Computed values

1. amorphous Ga-Zn oxide (Ga:Zn = 5:1), Ga atom (bonded to 4 O; 3.85 Å from the defect) at an O vacancy (charge +2; the missing O was bonded to 3 Ga; nearest metals Ga at 1.7 Å, Ga at 2.4 Å, Ga at 2.7 Å, Ga at 2.9 Å and Ga at 3.2 Å): r2SCAN (remark: not checked against measurements; a learned potential made the glass; without the cell's charged background, about 0.2 eV higher per unit of positive charge; with the core hole its sign may differ) initial-state chemical shift of the Ga 1s binding energy from its mean in the defect-free film 0.77 eV, Ga 1s binding energy shift in the initial-state approximation, relative to the same atom without the defect 0.96 eV